{"compound": "NH2 on pristine cubic (bixbyite) In2O3(111)", "system": "non-dissociative adsorption, θ = 0.56 nm⁻²", "method": "rev-vdW-DF2//r2SCAN+rVV10", "remark": "not checked against measurements; a self-trapped state could be lower; the gap nearly closes, so it's sensitive to the cell and method; a bond of the surface opens", "electronic adsorption energy ΔE_ads, exothermic negative [eV]": -1.79}
{"compound": "indium zinc oxide (amorphous, 1 In per 3 Zn)", "system": "O atom (neighbours Zn at 1.93 Å (which has 4 O), Zn at 1.93 Å (4 O), Zn at 2.05 Å (4 O), In at 2.12 Å (6 O)), pristine, quenched model 4, 1 eV broadening, energies calibrated against the measured ZnO peak", "method": "r2SCAN with half a core hole", "remark": "not checked against measurements; a learned potential made the glass", "cross section at the 1st of 3 maxima in the O K-edge NEXAFS spectrum [Mb]": 0.91, "maximum cross-section σ_max of O K-edge absorption peak 2 of 3 [Mb]": 0.96, "σ_peak (O K-edge XAS, peak 3 of 3) [Mb]": 0.56}
{"compound": "adsorbed NHCHCHNH on Al/Ni-terminated NiAl(110)", "method": "rev-vdW-DF2", "C–C bond distance in the adsorbate [Å]": 1.41}
{"compound": "germanium-doped tetragonal-phase Hf0.5Zr0.5O2 (P42/nmc), doping level 6.25% of cation sites", "system": "epitaxially strained to the (111) plane of the polar phase at +1% biaxial strain, in its own lowest-energy orientation, single Hf15Zr15Ge2O64 SQS", "method": "DFT (PBEsol)", "remark": "the same calculation in r2SCAN+rVV10 missed its lab check; the tetragonal cell is distorted, and is tetragonal only on average", "orientationally averaged static dielectric constant, clamped cell": 36.5, "clamped out-of-plane static dielectric constant, with the fourfold axis tilted about 55° from the normal": 35.7, "smallest principal component of the clamped static dielectric tensor": 20.4, "intermediate principal component of the static permittivity tensor (clamped)": 42.3, "ε_max^S (static, largest principal value)": 46.7}
{"compound": "SiH3SiH2(ads) → SiH3(ads) + SiH2(ads) on Mo3Si(110) with Si termination", "method": "harmonic transition-state theory on rev-vdW-DF2", "remark": "this method missed its lab check on barriers", "300 °C reverse rate constant per site at unit coverages, log10(k/s⁻¹)": 6.9}
{"compound": "hexagonal Os", "space_group": "P6_3/mmc", "system": "freestanding (0001) thin film (t = 1.51 nm), 7-atomic-layer film with current flowing along [1-100] at 300 K", "method": "RPBE on rescaled r2SCAN geometries", "remark": "not checked against measurements", "ballistic Landauer conductance per unit width at μ − EF = -0.2 eV [G₀/nm]": 25.2, "ballistic Landauer conductance per unit width at μ − EF = -0.1 eV [G₀/nm]": 25.3, "ballistic Landauer conductance per unit width at μ − EF = +0.1 eV [G₀/nm]": 26.7, "ballistic Landauer conductance per unit width at μ − EF = +0.2 eV [G₀/nm]": 26.5}
{"compound": "indium gallium oxide (amorphous, 1 In per 1 Ga)", "system": "O atom (bonded to 1 In and 2 Ga; 3.00 Å from the defect) at an O vacancy holding one H (charge +1; as H on metal; the missing O was bonded to 1 In and 2 Ga; nearest metals Ga at 1.8 Å, Ga at 2.2 Å, In at 2.5 Å, Ga at 2.8 Å and In at 3.6 Å)", "method": "r2SCAN meta-GGA", "remark": "such values missed their lab check; a learned potential made the glass", "oxygen-17 quadrupolar coupling C_Q [MHz]": 5.25, "quadrupole asymmetry parameter η": 0.41}
{"compound": "Hf0.5Zr0.5O2:Ca (Pca2₁, 6.25% cation-site substitution, 3.12% of O sites vacant for charge balance)", "system": "zero stress, single Hf15Zr15Ca2O62 SQS cell, homogeneous polarization switching with polar and spacer layers interchanged", "method": "HSE06 on r2SCAN+rVV10 geometries", "remark": "not checked against measurements", "transition-state energy for polarization switching, relative to the initial polar state [meV per formula unit]": 51.8}
{"compound": "unsupported (001) nanosheet comprising 6 cationic layers of m-Hf0.5Zr0.5O2 (P21/c)", "system": "ordering: alternating Hf/Zr planes, surface substitution: O → 2 F, substitutions per face per cell: 1, cell area: 27 Å²", "method": "r2SCAN on r2SCAN+rVV10 geometries", "remark": "not checked against measurements", "specific surface energy (mean of both faces, relative to the crystal and free HF and H2O at 0 K) [J m⁻²]": -0.06, "energy with respect to the bulk monoclinic (P21/c) phase and isolated HF and H2O molecules at 0 K [meV per cation]": -17.1, "bulk energy difference ΔE, parent phase minus monoclinic (P21/c) phase [meV per cation]": 0.3, "E_sub per substitution of 2 F for one O on the pristine slab, using HF and producing H2O (negative when energetically favoured) [eV]": -2.877, "magnitude of the vacuum-level step across the film [eV]": 0.07}
{"compound": "gas-phase reaction Sn(NEtMe)4 + NH3 → Sn(NH2)(NEtMe)3 + HNEtMe", "method": "ωB97M(2)//PBE0-D3(BJ)", "remark": "not checked against measurements", "enthalpy of reaction at 298 K [kJ mol⁻¹]": -0.2}
{"compound": "clean ruthenium (0001) versus OH-terminated amorphous SiO2 (4.1 OH/nm²)", "system": "initial uptake of tricarbonyl(trimethylenemethane)ruthenium after the inhibitor 1,2,4-triazole (100 Pa; a full layer wherever it stays), precursor partial pressure 10 Pa", "method": "transition-state theory on r2SCAN+rVV10 (no better than guessing on published processes)", "remark": "this method missed its lab check on sticking probabilities; first steps on ideal surfaces, not a film's selectivity; one patch of a glass that a learned potential made; the limits are for a further step that takes 1 s or no time; the reference surface relaxed to a lower form; the slab has a lower form; this approach missed its lab check on selectivity; uptake on Ru(0001) may be too high", "lower bound on log10(r_uptake on Ru(0001) / r_uptake on SiO2) at 250 °C": 0.6, "lower bound on log10(r_uptake on Ru(0001) / r_uptake on SiO2) at 350 °C": -1.4, "upper bound on log10 of the uptake-rate ratio, Ru(0001) to SiO2, at 250 °C": 2.1, "upper bound on log10 of the uptake-rate ratio, Ru(0001) to SiO2, at 350 °C": 4.4}
{"compound": "Si-substituted Al0.67Sc0.33N in the zinc blende structure, 18.8% of cation sites, charge-balanced by empty cation sites (6.25% of cation sites)", "system": "relaxed lattice parameters and positions (zero stress), one Al20Sc16Si9N48 SQS, no configurational averaging", "method": "r2SCAN meta-GGA", "remark": "not checked against measurements", "a [Å]": 4.499}
{"compound": "reaction Rh(hfac)* + H* → Rh* + Hhfac* on Rh(211)", "system": "Hhfac: hexafluoroacetylacetone (enol), hfac: hexafluoroacetylacetonate", "method": "harmonic transition-state theory on optB88-vdW//rev-vdW-DF2", "remark": "the same calculation in rev-vdW-DF2 missed its lab check on barriers; the saddle is only one stage's, and another may be higher; DFT didn't follow the whole path", "log10 k_fwd (s⁻¹ per site, unit coverages) at 200 °C": 2.9, "log10 k_fwd (s⁻¹ per site, unit coverages) at 300 °C": 4.8, "log10 k_fwd (s⁻¹ per site, unit coverages) at 400 °C": 6.1, "300 °C reverse rate constant per site at unit coverages, log10(k/s⁻¹)": 7.9}
{"compound": "HF* → F* + H* on Al/Rh-terminated RhAl(110)", "method": "harmonic transition-state theory on RPBE//rev-vdW-DF2", "log10(k1/s⁻¹), forward step, T = 200 °C": 9.4, "log10(k1/s⁻¹), forward step, T = 300 °C": 9.8, "log10(k1/s⁻¹), forward step, T = 400 °C": 10.0, "300 °C reverse rate constant per site at unit coverages, log10(k/s⁻¹)": 2.4, "base-10 logarithm of the reactive sticking coefficient at 300 °C": -3.2}
{"compound": "the reaction MoOI4* → MoOI3* + I* on Si-terminated hexagonal MoSi2(10-11)", "method": "harmonic transition-state theory on rev-vdW-DF2", "remark": "this method missed its lab check on barriers; the surface itself rearranges; the saddle has no imaginary mode on a rigid slab; the saddle is mainly another motion than the bond's breaking; further bonds break past the saddle", "300 °C reverse rate constant per site at unit coverages, log10(k/s⁻¹)": 1.5}
{"compound": "cubic RuAl", "space_group": "Pm-3m", "system": "tantalum incorporated on the ruthenium sublattice", "method": "r2SCAN + defect scattering theory", "remark": "not checked against measurements; may not be converged with the cell's size", "dilute-limit defect resistivity per at.% [μΩ cm per at.%]": 7.34}
{"compound": "CsCl-type RuAl(110) / C11b MoSi2(110) junction", "system": "listed bottom to top, common cell with 11:8 surface unit cells, peak strain 2.1%, successive crystals' close-packed directions rotated 13°", "method": "PBEsol + Landauer transport", "remark": "the same calculation in r2SCAN missed its lab check on sharp joins of pure metals; an idealized interface; sensitive to the cell, as the crystal has few channels", "specific resistance [fΩ m²]": 9.96, "mean electron reflection probability 1 − ⟨T⟩, incident from the bottom RuAl lead [%]": 95.0, "average reflection probability of electrons arriving from the overlying MoSi2 [%]": 41.1, "Landauer conductance per unit cross-sectional area [×10¹⁵ S/m²]": 0.06826}
{"compound": "gaseous IrF6", "method": "ωB97M-V//PBE0-D3(BJ)", "ground-state spin multiplicity (2S+1)": 4}
{"compound": "the reaction TiCpCl3* → TiCpCl2* + Cl* on Si-terminated C54-TiSi2(111) precovered with 18.4 Si per nm²", "system": "1.36 nm² cell", "method": "optB88-vdW//rev-vdW-DF2", "remark": "the same calculation in rev-vdW-DF2 missed its lab check on clean surfaces' barriers; the surface itself rearranges; the layer rearranges into a lower form than its reference; an adsorbed state may be short-lived; the layer is metastable; only an estimate, as no saddle converged; a reactant or product has no intact minimum", "reverse reaction barrier with respect to separately adsorbed products [eV]": 1.68}
{"compound": "polar orthorhombic (Pca21) ZrO2 with V on 12.5% of the cation sites and N on 6.25% of the anion sites", "system": "stress-free, one quasi-random Zr28V4O60N4 cell", "method": "r2SCAN meta-GGA", "remark": "not checked against measurements; the polar phase is strongly distorted; a more distorted form of the stress-free polar phase is lower", "a [Å]": 5.341, "cell parameter b [Å]": 5.042, "lattice parameter c [Å]": 5.087}
{"compound": "amorphous WO3 with an OH density of 4.1 nm⁻², as a model of native W oxide", "system": "reaction RuCp2 → Ru(C5H5)* + C5H5* (RuCp2 = bis(cyclopentadienyl)ruthenium), in-plane cell area 1.46 nm², pressure of the gas 10 Pa", "method": "transition-state theory on HSE06-D3(BJ)//r2SCAN+rVV10", "remark": "r2SCAN+rVV10 missed its lab check on sticking probabilities; an upper limit; from a constrained structure, not a true saddle; one patch of a glass that a learned potential made; the product can fall back, so it assumes a further step that takes 1 s; with estimated vibrations", "log10 of the net rate per site in s⁻¹ at 150 °C, ignoring competing reactions": -36.4, "log10 of the net rate per site in s⁻¹ at 250 °C, ignoring competing reactions": -31.9, "log10 of the net rate per site in s⁻¹ at 350 °C, ignoring competing reactions": -28.9, "log10 of the net rate per site in s⁻¹ at 450 °C, ignoring competing reactions": -26.7}
{"compound": "ZnEt2 adsorbed on bare β-Si3N4(0001)", "system": "non-dissociative adsorption, θ = 0.67 nm⁻²", "method": "r2SCAN+rVV10", "remark": "the surface is metastable, as it has a lower form; at best metastable, as a reacted form is lower in r2SCAN+rVV10", "shortest H_ads–Si_surf bond distance [Å]": 1.77, "maximum change in C–H bond length upon adsorption [Å]": 0.069, "largest change in d(C–C) from the free to the adsorbed molecule [Å]": -0.034, "maximum change in Zn–C bond length upon adsorption [Å]": 0.010}
{"compound": "bare Si(100) with asymmetric dimers in a p(2×2) arrangement", "system": "reaction MgCp2 → Mg(C5H5)* + C5H5* (dissociative adsorption), lateral cell area of 1.18 nm²", "method": "r2SCAN+rVV10", "Mg-Si bond length of the newly formed bond in the product [Å]": 2.55, "C-Si bond length of the newly formed bond in the product [Å]": 1.94}
{"compound": "hydrogen at an interstitial site near the junction of orthorhombic-phase HfO2(100) and amorphous SiO2", "system": "0.8 Å from interface 2 in a-SiO2, bonded to 1 O for q = +1 and to 2 Hf for q = -1", "method": "r2SCAN meta-GGA", "remark": "one site in one model; a metastable level in HSE06; the H stays a proton, with its electrons on the stack's own atoms; its depth differs with its charge; the same calculation in HSE06 missed its lab check", "thermodynamic transition level (0/-1) with respect to the valence band maximum of orthorhombic HfO2 [eV]": 2.37}